Hg5Cu (space group P4/mmm) by LAK (remark: doubtful: it includes the strain energy of another functional's geometry) -> E_f 0.4 eV atom⁻¹
Ba2Y2LiAg3 (space group I4mm), -1% uniaxial strain along [001] by MACE-MPA-0 (machine-learned potential) -> lowest q = 0 optical phonon frequency ν_opt (minus sign if imaginary) 40.19 cm^-1
MgHg2Se2Te (space group Imm2) by PBEsol -> K0 46 GPa
CaPbScIn (space group F-43m) by HSE06 -> lowest q = 0 optical phonon frequency ν_opt (minus sign if imaginary) 95.67 cm^-1
CaMgSe2 (space group P4/mmm) by r2SCAN -> V/N 24 Å3/atom
In3Ga2As2Bi3 (space group R3m) by GAM -> V/N 36 Å3/atom
NaS2F2 (space group C2/m) by HSE06 -> V/N 17 Å3/atom
BeCdO2 (space group Pmn21) by PBEsol (remark: doubtful) -> static k value 12
YAgTe2 (space group Pmm2) by PBE0 -> computed minimum direct band gap 1.901 eV
ReRu2 (space group P63/mmc) by LDA -> DOS near EF (about ±0.2 eV) 0.727 states/eV per atom
Ba2Ga3Si (space group P6/mmm), -3% isotropic strain within the (11-20) plane by optPBE-vdW -> V/N 27 Å3/atom
Cs2SrMnI2Br4 (space group I4/mmm) by MACE-MPA-0 (machine-learned potential) (remark: doubtful: the cell and its end members may not have kept one structure) -> Cs2SrMnBr6–Cs2SrMnI6 mixing energy (Fm-3m endmembers as reference) 2.196 meV per atom